Ti₄N (Pm3̄m), Vac(N) (q = 0) defect, periodic cell with 35 atoms
functional: r2SCAN meta-GGA
density of electronic states g(E) within roughly 0.4 eV on either side of the Fermi level: 0.981 states/eV per atom

Ni₅Ge₃ (P6₃/mcm), Vac(Ni) (q = 0) defect (5-fold site), 32-atom host supercell, Ni-rich regime
functional: MS-B86bl
remark: doubtful: it includes the strain energy of another functional's geometry
formation enthalpy: 0.41 eV

tetragonal WO3 (P4/ncc), Ni substituting for W, 25% Ni
functional: PBEsol+SOC
net spin magnetisation per cell: 2.077 Bohr magnetons
largest single-site spin moment (m_max): 0.825 Bohr magnetons
maximum on-site orbital magnetic moment (absolute value): 0.045 Bohr magnetons

SnAl₄O₇ (Pmn2₁), P(O) defect (site 4 of 4), site fraction 1/28
functional: HSE06 hybrid DFT
calculated largest eigenvalue gap in the neighborhood of the Fermi level: 2.264 eV
calculated HOMO-LUMO energy gap ΔEHL: 2.264 eV
net spin magnetisation per cell: 1 Bohr magnetons
largest single-site spin moment (m_max): 0.428 Bohr magnetons

CsYMnBr₆ (P312), (112̄0)-oriented surface, t_film = 3.5 Å
functional: r2SCAN+rVV10
largest single-site spin moment (m_max): 4.438 Bohr magnetons

SrRh₂B₂ (Fddd), (010)-oriented surface, t_film = 7.0 Å
functional: HSE06 hybrid DFT
density of electronic states g(E) within roughly 0.2 eV on either side of the Fermi level: 0.296 states/eV per atom

NiAlP (F4̄3m)
functional: DFT (PBEsol)
formation energy: -0.58 eV atom⁻¹

GaAl2PSb2 (Imm2)
functional: DFT (PBEsol)
elastic-constant Debye temperature TD: 316.1 K